Calculated properties

With DFT (LDA), we obtain for a (001) film of CaPd2Sn (about 11 Å thick (on the ordered crystal's own axes)) an E_vac − E_F of 3.19 eV.
Calculations on Co on the Ga site in NaCl-type GaTe (1/16 substitution) with DFT-r2SCAN yield a D(E) averaged from about 0.4 eV below to about 0.4 eV above E_F of 0.382 states/eV per atom.
With DFT (LDA), we obtain for Ca4GeTe3S2 [P1] a hole effective mass (harmonic mean over directions) of 0.584 m0 and a Ca4GeS5–Ca4GeTe5 mixing energy (I4 endmembers as reference) of 57.75 meV/atom.
With DFT-HSE06, we obtain for a (100)-oriented surface of ZnHg4Se4Te [Imm2] (t_film = 8.6 Å) a calculated minimum direct band gap of 1.377 eV.
With MEAM (force field), we obtain for FeCoNi4 [Pmm2] a lowest zone-center optical phonon frequency (negative if imaginary) of 109.4 1/cm.
Calculations on a (001)-oriented surface of Cu3Ag2 [P4/nmm] (t_film = 16.4 Å) with DFT-PBEsol yield a γ_surf of 1.15 J m-2.
With HSE12s, we obtain for a neutral Ti vacancy in TiNi2Ga [P4/mmm] (32-atom cell) a D(E) averaged from about 0.4 eV below to about 0.4 eV above E_F of 0.491 states/eV per atom.
With HSE06+D3, we obtain for Mg2SrI6 [C2/m] a calculated minimum direct band gap of 4.401 eV.
Calculations on AlGa4P3As2 [R3m] with MACE-MPA-0 (machine-learned potential) yield a single-crystal elastic constant C44 of 36.63 GPa, a Poisson's ratio (Hill) of 0.281, a calculated Vickers hardness (empirical relation) of 6.184 GPa, a polycrystalline longitudinal sound velocity of 5.680 km/s, a shear sound speed (polycrystalline) of 3.137 km/s and a θ_D from elastic constants of 372.0 K.
With DFT-r2SCAN, we obtain for Al3Cu6EuBa2 [C2/m] a net magnetization of 0.64 μ_B/atom.
With PBEsol+SOC, we obtain for ErCuGe [P63mc] a D(E) averaged from about 0.2 eV below to about 0.2 eV above E_F of 2.305 states/eV per atom, a largest single-site spin moment (m_max) of 2.437 μB and a largest absolute orbital contribution to an atom's magnetic moment of 3.256 μB.
With DFT-r2SCAN, we obtain for a neutral Hf antisite on the Zr site (site 2 of 3) in ordered Hf0.25Zr0.75 [Pmm2] (Zr-rich limit, 32-atom supercell) a formation enthalpy of -0.01 eV.
With r²SCAN+SOC, we obtain for Ru on the Ta site in hexagonal Ta2N [P-31m] (1/18 substitution) a substitution energy E_sub of 2.12 eV.
With DFT-PBEsol, we obtain for La on the Y site in ZnPd4Sc2Y [R-3m] (1/4 substitution) a substitution energy E_sub of 0.52 eV.
Calculations on a (10-10)-oriented surface of Ag3Pt2Sc3 [P-62m] (t_film = 18.8 Å) with rev-vdW-DF2 (remark: doubtful: it includes the strain energy of another functional's geometry) yield a γ_surf of 1.89 J m-2.
Calculations on CoNb3Hf3Sb2 [P-62m] with MACE-MPA-0 (machine-learned potential) yield a V/N of 19.3 Å³/atom.